Simulation summary

| Compound | System | Theory | Remark | Result |
|---|---|---|---|---|
| hydroxylated m-ZrO2(-111) with 4.5 bridging OH/nm² | H2 adsorbed on a full inhibitor layer of butanal (bound by butanal + H* → C4H9O*; 3.0 per nm²), 1.33 nm² supercell, gas pressure 10 Pa | transition-state theory on ωB97M-V//r2SCAN+rVV10 | r2SCAN+rVV10 missed its lab check on layers' densities and losses; the reference surface relaxed to a lower form | log10 of the equilibrium fractional coverage by the intact molecule, ignoring reactions (250 °C) -7.8 |
| clean (110) surface of tungsten | (tert-butylimido)tris(dimethylamido)tantalum adsorbed on a full inhibitor layer of butanethiol (bound by BuSH → C4H9* + S* + ½ H2; 2.7 per nm²), 1.48 nm² supercell, gas pressure 10 Pa | transition-state theory on rev-vdW-DF2//r2SCAN+rVV10 | not checked against measurements; with estimated vibrations | log10 of the equilibrium fractional coverage by the intact molecule, ignoring reactions (250 °C) -8.9 |
| methylated amorphous SiO2 (a model of SiOCH), with 2.8 Si-CH3 and 1.4 OH per nm² | tricarbonyl(trimethylenemethane)ruthenium adsorbed on a full inhibitor layer of 1,3-dimethylimidazol-2-ylidene (bound by IMe + H* → C5H9N2*; 0.7 per nm²), 1.45 nm² cell, gas at 10 Pa | transition-state theory on optB88-vdW//r2SCAN+rVV10 | not checked against measurements; one patch of a glass that a learned potential made; the slab may have a lower form; with estimated vibrations | log10 of the equilibrium fractional coverage by the intact molecule, ignoring reactions (250 °C) -7.8 |
| β-Si3N4(0001) with 6.0 OH and 6.0 NH per nm² | tris(acetylacetonato)ruthenium adsorbed, 1.50 nm² cell, gas at 10 Pa | transition-state theory on r2SCAN+rVV10 | not checked against measurements; a lower, reacted state exists; the slab has a lower form | log10 of the equilibrium fractional coverage by the intact molecule, ignoring reactions (250 °C) -7.3 |
| clean (0001) surface of ruthenium | (1-ethyl-1,4-cyclohexadiene)(ethylbenzene)ruthenium adsorbed on a full inhibitor layer of (dimethylamino)trimethylsilane (bound by SiMe3(NMe2) → SiC5H14N* + ½ H2; 1.9 per nm²), less one molecule per cell,, 1.57 nm² supercell, gas pressure 10 Pa | transition-state theory on rev-vdW-DF2//r2SCAN+rVV10 | not checked against measurements; with estimated vibrations | log10 of the equilibrium fractional coverage by the intact molecule, ignoring reactions (250 °C) -1.1 |
| OH-terminated amorphous Al2O3 (7.2 OH nm⁻²) | bis(tert-butylimido)bis(dimethylamido)molybdenum adsorbed on a full inhibitor layer of bis(dimethylamino)dimethylsilane (bound by SiMe2(NMe2)2 + H* → SiC4H12N* + C2H7N; 1.8 per nm²), less one molecule per cell,, 1.11 nm² supercell, gas pressure 10 Pa | transition-state theory on r2SCAN+rVV10 | not checked against measurements; crowded by its periodic images; it binds more strongly between the inhibitors; one patch of a glass that a learned potential made; rates may be too high at low temperature; the slab has a lower form; with estimated vibrations | log10 of the equilibrium fractional coverage by the intact molecule, ignoring reactions (250 °C) -4.6 |
| clean (111) surface of copper | H2O adsorbed on a full inhibitor layer of iodoethane (bound by EtI → C2H5* + I*; 2.7 per nm²), 1.48 nm² supercell, gas pressure 10 Pa | transition-state theory on optB88-vdW//r2SCAN+rVV10 | r2SCAN+rVV10 missed its lab check on layers' densities and losses | log10 of the equilibrium fractional coverage by the intact molecule, ignoring reactions (250 °C) -11.6 |
| wurtzite CoO(0001) with 5.7 bridging OH per nm² (a model of cobalt's native oxide) | tetrakis(dimethylamido)hafnium adsorbed on a full inhibitor layer of butanethiol (bound by BuSH + OH* → C4H9S* + H2O; 5.7 per nm²), less one molecule per cell,, 1.40 nm² cell, gas at 10 Pa | transition-state theory on HSE06-D3(BJ)//r2SCAN+rVV10 | not checked against measurements; with estimated vibrations | log10 of the equilibrium fractional coverage by the intact molecule, ignoring reactions (250 °C) -10.5 |
| native oxide of molybdenum, modeled as amorphous MoO3 with 4.1 OH per nm² | HfCl4 adsorbed on a full inhibitor layer of (dimethylamino)trimethylsilane (bound by SiMe3(NMe2) + H* → SiC3H9* + C2H7N; 2.7 per nm²), less one molecule per cell,, 1.46 nm² supercell, gas pressure 10 Pa | transition-state theory on rev-vdW-DF2//r2SCAN+rVV10 | not checked against measurements; one patch of a glass that a learned potential made; with estimated vibrations | log10 of the equilibrium fractional coverage by the intact molecule, ignoring reactions (250 °C) -4.1 |
| Si(100)-(2×1), with one H on each dimer atom | (benzene)(1,3-cyclohexadiene)ruthenium adsorbed, 1.18 nm² cell, gas at 10 Pa | transition-state theory on optB88-vdW//r2SCAN+rVV10 | not checked against measurements | log10 of the equilibrium fractional coverage by the intact molecule, ignoring reactions (250 °C) -7.0 |
| OH-terminated amorphous HfO2 (6.7 OH nm⁻²) | (1-ethyl-1,4-cyclohexadiene)(ethylbenzene)ruthenium adsorbed, 1.19 nm² supercell, gas pressure 10 Pa | transition-state theory on ωB97M-V//r2SCAN+rVV10 | not checked against measurements; crowded by its periodic images; one patch of a glass that a learned potential made | log10 of the equilibrium fractional coverage by the intact molecule, ignoring reactions (250 °C) -1.0 |
| clean (110) surface of molybdenum | MoCl5 adsorbed on a full inhibitor layer of isopropanol (bound by iPrOH → C3H7O* + ½ H2; 3.9 per nm²), 1.54 nm² supercell, gas pressure 10 Pa | transition-state theory on rev-vdW-DF2//r2SCAN+rVV10 | not checked against measurements; the inhibitors move aside, over an unknown barrier; with estimated vibrations | log10 of the equilibrium fractional coverage by the intact molecule, ignoring reactions (400 °C) 0.0 |
| clean TiN(100) | 3-hexyne adsorbed, 1.16 nm² supercell, gas pressure 10 Pa | transition-state theory on r2SCAN+rVV10 | not checked against measurements | log10 of the equilibrium fractional coverage by the intact molecule, ignoring reactions (250 °C) -3.0 |
| clean (0001) surface of cobalt | 3-hexyne adsorbed, 0.84 nm² supercell, gas pressure 10 Pa | transition-state theory on optB88-vdW//r2SCAN+rVV10 | not checked against measurements | log10 of the equilibrium fractional coverage by the intact molecule, ignoring reactions (250 °C) 0.0 |